Calculated properties

RPBE//rev-vdW-DF2 gives the reaction Sc(N(CH3)2)3(g) + 3 Al(CH3)3(g) → Al3Sc(s) + 3 CH3NCH2(g) + 3 C2H6(g) + 3 CH4(g) (remark: this method missed its lab check, putting depositions too far uphill) an electronic energy of reaction of -1.57 eV, a reaction free energy at 200 °C with each gas at 1 bar of -3.73 eV, a reaction free energy at 300 °C with each gas at 1 bar of -4.18 eV and a reaction free energy at 400 °C with each gas at 1 bar of -4.61 eV.

optB88-vdW//rev-vdW-DF2 gives CH3NH2* dissociation to CH3NH* + H* at the (0001) surface of cobalt (remark: not checked against measurements) a reaction energy relative to isolated adsorbed species, without coadsorbate interactions of 0.00 eV.

transition-state theory on optB88-vdW//r2SCAN+rVV10 predicts that the reaction Hf(NMe2)4 → C8H23HfN4* + H* (by C-H scission; Hf(NMe2)4 = tetrakis(dimethylamido)hafnium) at a full inhibitor layer of butylphosphonic acid (bound by BuPO3H2 → PC4H10O3* + H*; 3.8 per nm²), less one molecule per cell, on clean C54-TiSi2(001) surface (1.57 nm² periodic slab, gas held at 10 Pa) (remark: not checked against measurements; assumes that the H is carried off; the slab has a lower form; with estimated vibrations) has a log10 of the net rate per site in s⁻¹ at 150 °C, ignoring competing reactions of -7.3, a log10 of the net rate per site in s⁻¹ at 250 °C, ignoring competing reactions of -7.2 and a log10 of the net rate per site in s⁻¹ at 350 °C, ignoring competing reactions of -7.2.

PW6B95-D3(BJ)//ωB97X-D3(BJ) predicts that the gas-phase complex formed between Zn(C2H5)2 and (CH3)2NNH2 before protolysis releases C2H6 and leaves Zn(CH3N(CH3)NH)(C2H5) (singlet spin state) (remark: not checked against measurements) has a relative enthalpy at 298 K (vs. separated reactants) of -40.2 kJ/mol.

LAK on r2SCAN geometries gives a Ga atom (neighbours O at 1.83, 1.87 and 1.88 Å; H at 1.65 Å; nearest metal Zn at 2.83 Å; 1.65 Å from the defect) at an O vacancy holding one H (charge 0; as H on metal; the missing O was bonded to 1 Ga and 3 Zn; nearest metals Ga at 1.8 Å, Zn at 2.1 Å, Zn at 2.2 Å, Zn at 3.0 Å and Ga at 3.3 Å) in amorphous GaZnO_x (Ga/Zn = 1/2) (remark: not checked against measurements; a learned potential made the glass; the isotropic part lacks core polarization; this form is never the stable one in HSE06) an isotropic ⁶⁹Ga hyperfine interaction A_iso of 72.1 MHz, a smallest-magnitude principal value of the ⁶⁹Ga hyperfine tensor of 67.5 MHz, an intermediate-magnitude principal value of the ⁶⁹Ga hyperfine tensor of 67.7 MHz and a ⁶⁹Ga hyperfine principal value (largest in magnitude) of 81.0 MHz.

ωB97M-V/C-PCM//B3LYP-D4 gives the reaction in water in which HF, acting with H3PO4, cleaves the Si–O bond of a Si(OSiH3)F2-OSiH3 cluster used to model SiO2 (associative reaction path, 1 M etchant as a preformed complex, 3 added explicit waters) (remark: this method missed its lab check; in ωB97M-V/SMD it lies below a neighboring minimum, so is no barrier from that side) a ΔG(separated reactants → TS2) at 25 °C (H transfer) of 44.4 kJ/mol.

rev-vdW-DF2 gives an isolated Cu adatom on clean β-Si3N4(0001) (adsorption only, no surface reaction) (remark: the same calculation in r2SCAN+rVV10 missed its lab check; the surface is metastable, as it has a lower form) an energy gain on adsorption of an isolated atom, E(slab) + E(free atom) − E(adatom/slab) of 3.12 eV.

r2SCAN gives C on Ge's site next to interstitial F in diamond-cubic Ge in Fd-3m (at the measured lattice, charge -1) an atoms-in-molecules (AIM) charge of one germanium atom 4.3 Å from the defect's center of 0.03 e and a mean QTAIM charge q(Ge) of 2 atoms 4.9 Å from the centre of the defect of -0.02 e.

transition-state theory on optB88-vdW//r2SCAN+rVV10 gives the reaction HfCl4 → HfCl3* + Cl* on bare TiC(100) (1.21 nm² cell, gas at 10 Pa) (remark: r2SCAN+rVV10 missed its lab check on sticking probabilities) an Arrhenius activation energy of the reaction from the adsorbed state at 250 °C of 1.59 eV, a log10 of the first-order rate constant for reaction of the adsorbed species, in s⁻¹, at 250 °C of -1.6, a log10 of the rate constant of the reverse reaction in s⁻¹ at 250 °C of 11.1 and a log10(forward TOF / s⁻¹) at 250 °C, without the back reaction of -1.6.

rev-vdW-DF2 predicts that the band of the C-H stretch of CH bonded to three Si (one mode per cell) at the reacting site after the step PH3(g) → PH2* + H* (at the two atoms of one dimer (bare Si and bare C)) on bare Si(001)-2×1 (supercell cross-section 2.4 nm²) (remark: the product may have lower forms) has an average length of the stretching bonds of 1.109 Å.

LAK on r2SCAN geometries predicts that an O atom (bonded to 1 In, 1 Ga and 1 Zn; 3.34 Å from the defect) at interstitial H (charge -1; as H on metal; nearest metals In at 1.8 Å, In at 2.1 Å, Zn at 2.9 Å, In at 3.4 Å and In at 3.5 Å) in amorphous InGaZnO4 with a low mass density of 5.53 g cm⁻³ (remark: such values missed their lab check; a learned potential made the glass; usually not the lowest form at this charge) has a ¹⁷O QCC (C_Q) of 4.78 MHz.

LDA on r2SCAN+rVV10 geometries predicts that tetragonal (P4mm) BaTiO3(001) sandwiched between short-circuited Pt(001) electrodes (9 cation planes thick, ending in TiO2, fcc Pt strained to fit the film, abrupt single-domain model, polarity named as it started) (remark: not checked against measurements; the film is so thin that its interfaces distort its middle; the film lost most of its polarization as it relaxed; carriers spilled into the film in r2SCAN+rVV10, so barriers and fields reflect a pinned band edge, not the interface) has an out-of-plane electric field E_z inside the film (negative if antiparallel to P) of -0.3 MV/cm.

r2SCAN+rVV10 gives a free-standing (100) film of 8 cation layers cut from tetragonal (P42/nmc) ZrO2 (indexed on a 3.6 × 3.6 × 5.2 Å cell, with 3 × (O added as a peroxide) on each face per 37 Å² cell) (remark: not checked against measurements; it may have no barrier to the lower form; only metastable) a ⟨M–O⟩ bond length of 3-coordinated surface O atoms of 2.13 Å, an average Bader charge of 3-fold coordinated surface O of -1.28 e, a mean bond length of peroxide O bound to 2 cations (at the surface) of 2.24 Å, a mean Bader charge of peroxide O bound to 2 cations (at the surface) of -0.66 e, a mean bond length of peroxide O bound to 3 cations (at the surface) of 2.25 Å and a mean Bader charge of peroxide O bound to 3 cations (at the surface) of -0.74 e.

r2SCAN with semicore states predicts that a Ga atom (bonded to 4 O at 1.79 to 1.91 Å) in amorphous 1:3:6 indium-gallium-zinc oxide (defect-free, melt-quenched sample 4) (remark: such values missed their lab check; a learned potential made the glass) has a ⁷¹Ga quadrupolar coupling constant C_Q of -19.8 MHz.

HSE06 ΔSCF on r2SCAN geometries gives the point defect Zn_In in bixbyite In2O3 (charge -1, on the In site with 6 O at 2.18 Å, atom: In with 6 O at 2.14 to 2.24 Å, 3.3 Å from the defect) (remark: such values missed their lab check, which had only other elements) an In 3d core-level shift relative to the same site in the perfect crystal of -0.45 eV and a ΔE_B(In 3d) relative to the perfect-crystal In site average of -0.43 eV.

transition-state theory on rev-vdW-DF2//r2SCAN+rVV10 predicts that the reaction [C4H9S]* + SiH2I2 → I* + [C4H9S]SiH2I* at a full inhibitor layer of butanethiol (bound by BuSH → C4H9S* + ½ H2; 6.1 per nm²) on clean Cu(111) surface (1.48 nm² periodic slab, gas held at 10 Pa) (remark: not checked against measurements; a higher saddle may lie on the way; an inhibitor lifts off the surface, over an unknown barrier; from a constrained structure, not a true saddle; includes a rearrangement of the surface; the top may be a constrained point on the way into the layer; with estimated vibrations) has a log10 of the first-order rate constant for reaction of the adsorbed species, in s⁻¹, at 400 °C of -4.3.

rev-vdW-DF2 gives the reaction Rh(CH2CHCH2)(CO)2(g) + 3 O3(g) → Rh(s) + 5/6 CH3CHCH2(g) + 5/2 CO2(g) + 3 O2(g) (remark: this method missed its lab check, putting depositions too far uphill) an electronic energy of reaction of -11.57 eV, a reaction free energy at 200 °C with each gas at 1 bar of -12.88 eV, a reaction free energy at 300 °C with each gas at 1 bar of -13.17 eV and a reaction free energy at 400 °C with each gas at 1 bar of -13.45 eV.

ωB97M-V//ωB97X-D3(BJ) gives the gas-phase dissociation [(ZnCl2)2]⁻ (rearranged) → ZnCl2⁻ + ZnCl2 (remark: not checked against measurements) an E_diss at 0 K of 1.70 eV.

HSE06-D3(BJ)//r2SCAN+rVV10 gives the reaction O-H* + MoO2Cl2 → O-MoO2Cl* + HCl at a full inhibitor layer of ethanol (bound by EtOH + OH* → C2H5O* + H2O; 5.9 per nm²) on OH-terminated amorphous HfO2 (6.7 OH nm⁻²) (simulation cell cross-section 1.19 nm²) (remark: not checked against measurements; a surface atom is drawn up, over an unknown barrier; one patch of a glass that a learned potential made; the separated products may be too high) a ΔE_rxn (separated reactants → separated products) of 0.58 eV.

LDA predicts that vacancy-compensated La-doped Pca2₁ HfO2, La on 6.25% of cation sites and vacancies on 1.56% of O sites ((111) epitaxial film, +1% biaxial strain, alloy modeled by one Hf30La2O63 SQS) (remark: not checked against measurements) has a mean static dielectric constant at fixed strain of 23.1, a static dielectric constant normal to the film at fixed strain of 22.5, a ⟨ε_∞⟩ of 5.13, a static k value along the long a-axis at fixed strain of 20.5, a static dielectric constant along b at fixed strain of 24.8 and a polar-axis (c) static dielectric constant, strain-clamped of 24.1.

ωB97M(2) with measured sublimation enthalpies and rev-vdW-DF2's formation energy of the solid predicts that the reaction NbCl5(g) + 13/12 Si3H8(g) → NbSi2(s) + 5/4 SiCl4(g) + 13/3 H2(g) (remark: the same calculation in ωB97M-V missed its lab check) has a ΔH_r at 298 K of -3.75 eV.

r2SCAN predicts that a Zn atom (bonded to 4 O; 3.94 Å from the defect) at an O vacancy holding two H (charge 0; as two H on metals; the missing O was bonded to 4 In; nearest metals In at 1.9 Å, In at 2.4 Å, In at 2.6 Å, In at 3.5 Å and In at 3.6 Å) in amorphous In-Ga-Zn oxide (In:Ga:Zn = 2:1:1) (remark: such values missed their lab check; a learned potential made the glass; includes a lasting rearrangement of the glass) has a C_Q (e²qQ/h) of ⁶⁷Zn of 19.3 MHz and an electric field gradient asymmetry parameter of 0.69.

r2SCAN+rVV10 gives the reaction CH3* + H* → CH4(g) (recombinative desorption) at the two atoms of the upper terrace's last dimer (Ge-CH3 and Ge-H) on otherwise hydrogen-terminated Si(001) 2x1 surface with rebonded SB-type steps (periodic surface cell, 4.73 nm²) (remark: not checked against measurements) a reaction energy ΔE_r to the isolated products of 1.11 eV, a reaction energy ΔE before by-product desorption, products adsorbed of 0.95 eV and a ΔE_des of the gaseous product of 0.16 eV.

r2SCAN predicts that a Si dangling bond (backed by three O) near the interface of SiO2 on Si(001) (model 2) (2.6 Å into the amorphous SiO2 from interface 1, total charge 0, reaction: Si-H + NH3 → Si-NH2 + H2) (remark: one path at one site in one model; not checked against measurements) has an activation energy of the forward reaction of 2.17 eV, an E_a,rev of 2.36 eV and an energy difference between final and initial states, E_f − E_i of -0.19 eV.

r2SCAN+rVV10 gives the reaction O-H* + SiMe3(NMe2) + H2O → O-SiMe3* + HNMe2 + H2O (first ligand exchange) on hydroxylated (101) surface of α-cristobalite SiO2, 4.9 OH nm⁻², all single silanols (periodic surface cell, 1.63 nm²) a Si–O distance for the bond formed in the reaction, in the product of 1.67 Å.

transition-state theory on optB88-vdW//r2SCAN+rVV10 gives the reaction Ru(PhEt)(Et-chd) → Ru(PhEt)* + Et-chd* (Ru(PhEt)(Et-chd) = (1-ethyl-1,4-cyclohexadiene)(ethylbenzene)ruthenium) at a full inhibitor layer of butanal (bound by butanal → C4H7O* + ½ H2; 3.8 per nm²) on clean Ru(0001) surface (1.57 nm² periodic slab, gas held at 10 Pa) (remark: not checked against measurements; a surface atom is drawn up, over an unknown barrier; from a constrained structure, not a true saddle; its electronic state is in doubt; the final products' energy is unknown; the inhibitors move aside, over an unknown barrier; with estimated vibrations) a log10 of the net rate per site in s⁻¹ at 150 °C, ignoring competing reactions of -51.6, a log10 of the net rate per site in s⁻¹ at 250 °C, ignoring competing reactions of -41.8 and a log10 of the net rate per site in s⁻¹ at 350 °C, ignoring competing reactions of -35.1.

PBEsol ΔSCF on r2SCAN geometries predicts that the H_i-O_N complex in cubic BN (charge 0, atom: B with 1 H at 1.11 Å and 3 N at 1.54 Å, 1.1 Å from the defect) (remark: such values missed their lab check, which had only other elements) has a B 1s XPS chemical shift relative to the defect-free host of -1.49 eV.

DD-r2SCAN predicts that the point defect Cd_Al in alpha-Al2O3 (N↑ − N↓ equivalent to 1 μB at q = 0 and 0 μB at q = -1) has a ΔQ in the one-dimensional configuration coordinate diagram (0/-1) of 1.57 amu^½ Å and a ΔR_max between charge states 0 and -1 of 0.17 Å.

HSE06 predicts that NiLuC2 in Amm2, no. 38 (relaxed using the r2SCAN functional, a the shortest axis and c the longest) (remark: the lattice has imaginary phonons at 295 K in one or more functionals) has a G/A (ballistic) across (001) of 0.123 ×10¹⁵ S/m², a G/A (ballistic) across (100) of 0.586 ×10¹⁵ S/m², a G/A (ballistic) across (010) of 0.265 ×10¹⁵ S/m², a G/A (ballistic) across (110) of 0.469 ×10¹⁵ S/m², a G/A (ballistic) across (101) of 0.509 ×10¹⁵ S/m² and a G/A (ballistic) across (011) of 0.223 ×10¹⁵ S/m².

B3LYP-D4/C-PCM predicts that the first transition state in the aqueous cleavage of the In-O bond of In(OH)2(H2O)-OIn(OH)2(H2O) (a cluster model of In2O3) by HBr (3 further explicit waters, etchant at 1 mol/L, its parts already together, a path on which the metal first binds the new group; at this point: In-Br forms) has a r(In–O_leaving) of 2.145 Å, an imag. freq. (abs. value) of 47 cm⁻¹, an In···Br distance for the bond being formed of 3.502 Å and an entering group–reaction centre–leaving group angle of 68 degrees.

HSE06 gives In4PdCa in Cmcm, no. 63 (structure optimized with r2SCAN, axes chosen so that b > c > a) a G/A (ballistic) across (001) of 0.442 ×10¹⁵ S/m², a G/A (ballistic) across (100) of 0.526 ×10¹⁵ S/m², a G/A (ballistic) across (010) of 0.389 ×10¹⁵ S/m², a G/A (ballistic) across (110) of 0.523 ×10¹⁵ S/m², a G/A (ballistic) across (101) of 0.505 ×10¹⁵ S/m² and a G/A (ballistic) across (011) of 0.448 ×10¹⁵ S/m².

HSE06 ΔSCF on r2SCAN geometries gives a Zn atom (with a share of the trapped electrons; neighbours O at 1.98, 1.99 and 2.04 Å; nearest metal Ga at 2.42 Å; 2.37 Å from the defect) at interstitial H (charge -1; as a hydroxyl; nearest metals Zn at 2.4 Å, Zn at 2.4 Å, Zn at 2.5 Å, In at 2.8 Å and In at 2.9 Å) in amorphous 3:1:2 indium-gallium-zinc oxide (remark: not checked against measurements; a learned potential made the glass; metals trap two of the electrons, and in HSE06 such forms are almost never as stable as charge +1; without the cell's charged background, about 0.2 eV higher per unit of positive charge) a Zn 2p core-level shift (CLS) from the mean Zn binding energy in the pristine film of -0.21 eV.